Simulation summary

formula & symmetry & case & method & remark & result & observed \\
\hline
orthorhombic VBaS$_3$ & - & - & HSEsol & - & largest atomic spin magnetic moment 1.077 μ_B & - \\
ordered GaP$_{0.4}$Sb$_{0.6}$ & Imm2 & (1 0 0) slab, thickness t = 8.3 Å & DFT (LDA) & - & ionisation energy 5.07 eV & - \\
MgCN$_2$ & P6$_3$/mmc & (11$\bar{2}$0) slab, thickness t = 6.5 Å & HSEsol & - & theoretical VBM–CBM gap 4.61 eV & - \\
Pd$_3$Cu$_3$Ag$_4$ & Cmmm & - & EAM (force field) & - & V/N 14.9 Å³/atom & - \\
Cu$_2$Ti & P6/mmm & (10$\bar{1}$0) slab, thickness t = 14.5 Å & DFT (LDA) & - & electronic DOS in a window of about ±0.2 eV centered on the Fermi energy 0.831 states/eV per atom & - \\
Sc$_5$Sb$_4$S & I4/mmm & (1 0 0) slab, thickness t = 6.0 Å & DFT (PBEsol) & - & surface energy σ 1.16 J/m2 & - \\
FeTlF$_6$ & R$\bar{3}$ & neutral native fluorine interstitial (F$_\text{i}$), simulation box of 32 atoms & vdW-DF-cx & - & net μ$_{spin}$ per cell 19 μ_B; largest atomic spin magnetic moment 4.121 μ_B & - \\
TaZn & P4/nmm & - & mBEEF & - & electronic DOS in a window of about ±0.4 eV centered on the Fermi energy 0.766 states/eV per atom & - \\
AlFe$_8$Ti$_3$ & P3m1 & tantalum dopant on a titanium site (Ta$_\text{Ti}$) (next to 1 Al, 12 Fe and 3 Ti), 1-in-9 replacement & hybrid DFT (HSE06) & doubtful: it includes the strain energy of another functional's geometry & substitution energy 0.58 eV & - \\
ordered HfS$_{1.4}$Se$_{0.6}$ & - & isolated sheet & DFT (r2SCAN) & - & conduction band minimum below the vacuum level 4.98 eV & - \\
In$_3$GaZn$_8$La$_3$ & P1 & dopants far apart & DFT (PBEsol) & - & electronic DOS in a window of about ±0.4 eV centered on the Fermi energy 0.428 states/eV per atom & - \\
FeCo3Pt4Ni6 & Pm & - & DFT (PBEsol) & - & average nearest-neighbor distance around Co (CN = 12) 2.574 Å; average nearest-neighbor distance around Fe (CN = 12) 2.581 Å & - \\
PbSe & P6$_3$/mmc & (11$\bar{2}$0) slab, thickness t = 8.4 Å & SCAN & - & conduction band minimum below the vacuum level 3.73 eV & PbSe (Fm-3m): electron affinity 4.2 eV \\
Zn$_5$Ir$_4$ & - & (110)-cut slab, around 11 Å thick, {100} surface in the parent cubic setting & MS0 & - & electronic DOS in a window of about ±0.2 eV centered on the Fermi energy 0.791 states/eV per atom & - \\
PtMo$_4$Ta$_5$ & P4/mmm & (1 0 1) slab, thickness t = 12.6 Å & DFT (r2SCAN) & - & z$_{max}$ − z$_{min}$ of the slab's atomic positions 11.70 Å & - \\
PdCo$_4$Zr & F$\bar{4}$3m & neutral vacant palladium site (Va$_\text{Pd}$), simulation box of 24 atoms & PBEsol+DMFT & - & max. long-lived d moment (PM state) 0.708 μ_B; largest instantaneous d-electron local moment 1.568 μ_B & - \\
MgY4Zn2Al & R-3m & (10-10) surface, 7.3 Å film & hybrid DFT (HSE06) & - & theoretical VBM–CBM gap 0.00 eV & - \\
Zn$_4$HgS$_4$Se & Imm2 & - & HSEsol & - & theoretical direct band gap 2.030 eV & - \\
HfPbK$_2$Se$_4$ & P2/m & neutral potassium on the lead site (K$_\text{Pb}$), simulation box of 32 atoms & SCAN+rVV10 & doubtful & net μ$_{spin}$ per cell 0.497 μ_B; largest atomic spin magnetic moment 0.035 μ_B & - \\
Ta$_2$PtTe$_6$ & C2/m & - & optB88-vdW & - & electronic DOS in a window of about ±0.4 eV centered on the Fermi energy 0.275 states/eV per atom & - \\
RhV$_3$Hf$_2$ & R$\bar{3}$m & neutral vanadium on the hafnium site, simulation box of 24 atoms & hybrid DFT (HSE06) & - & electronic DOS in a window of about ±0.4 eV centered on the Fermi energy 0.518 states/eV per atom & - \\
Cs2KI3 & P-3m1 & (11-20) surface, 5.2 Å film & EV93 & - & theoretical VBM–CBM gap 3.44 eV & - \\
BiAgBa & P$\bar{6}$m2 & (11$\bar{2}$0) slab, thickness t = 7.3 Å & r2SCAN+SOC & - & WF 3.25 eV & - \\
1T-SnSe$_2$ & - & - & PBEsol+D3(BJ) & - & theoretical widest band gap in the vicinity of the Fermi level 0.592 eV; theoretical energy gap between occupied and unoccupied states 0.592 eV & band gap 1.03 eV \\